Simulation summary

At the r²SCAN level, the (001) surface of LuPb2 (I4/mmm) shows an adsorption energy of intact NH$_{3}$ (r²SCAN) of -0.20 eV.

At the r²SCAN level, tetragonal Fe$_{3}$AlSi$_{2}$ (#123) shows a modulus of rigidity of 155 GPa and an elastic modulus (E) of 384 GPa.

According to r²SCAN, rhombohedral AgMgF$_{3}$ (#167) has an elongation of the Wulff polyhedron of 1, a flatness of the equilibrium crystal habit of 1.06, an area fraction of the dominant facet family in the Wulff shape of 40 %, a Wulff-averaged surface energy of 0.68 J/m^2, a formation energy ΔE$_{f}$ for a 5 nm crystallite of -2.711 eV/atom and a sphericity of the Wulff shape of 0.93.

At the r²SCAN level, monoclinic Zr$_{6}$Nb$_{30}$C$_{24}$S (#8) (no spin) shows a formation enthalpy of -0.63 eV/atom.

At the isotropic Eliashberg theory in r2SCAN level, C54-TiSi$_{2}$ shows a superconducting critical temperature T$_{c}$ (isotropic Migdal–Eliashberg, r2SCAN) of 0.0 K.

According to r²SCAN, tetragonal Zr$_{7}$Pd$_{3}$ (#123) has a bulk modulus K of 123 GPa.

According to r2SCAN, without spin-orbit coupling, over all directions, monoclinic Ag$_{2}$InGaO$_{4}$ (#10) has a m$_{e}$* of 0.34 m0.

According to r2SCAN+rVV10, orthorhombic La$_{2}$(CN$_{2}$)NCl (#65) has a modulus of rigidity of 27 GPa and an elastic modulus (E) of 73 GPa.